First-principles data

Calculations on a 2D form of 1T-TiTe2 (3L) with PBE+D3(BJ) yield an energy of cleavage of 0.68 J m-2. Calculations on a (10-10) slab of lonsdaleite (C) (No. 194) (H-terminated 8.7 Å slab) with PBE+D3(BJ) yield a theoretical bandgap energy of 2.15 eV. In the lab, bulk C (diamond) shows a band gap of 5.5 eV (indirect, CVD diamond, EELS).